{"formula": "amorphous phase of InGaZnO₄ (270 K/ps quench)", "case": "O atom (of those within 4 Å) whose 1s level changes most at an O vacancy (charge +2)", "xc": "r2SCAN ΔSCF", "remark": "not checked against measurements; a learned potential made the glass; without the cell's charged background, about 0.2 eV higher per unit of positive charge; some sites aren't minima in HSE06; some sites include a lasting rearrangement of the glass", "ΔEB(O 1s) relative to the O average in the defect-free film (mean of 32 sites) [eV]": 0.59, "shift in O 1s core-electron binding energy (ΔCEBE) from the O average of the film without defects, minimum of 32 sites [eV]": -0.94, "O 1s core-level shift (CLS) from the mean O 1s BE of the defect-free film, maximum across 32 sites [eV]": 1.40, "O 1s core-level binding energy shift relative to the O average in the defect-free film, averaged over the 4 sites bonded to 2 In and 1 Ga [eV]": -0.02, "O 1s core-level binding energy shift relative to the O average in the defect-free film, averaged over the 3 sites bonded to 2 In and 2 Zn [eV]": 0.30, "O 1s core-level binding energy shift relative to the O average in the defect-free film, averaged over the 6 sites bonded to 1 In and 2 Ga [eV]": 1.15}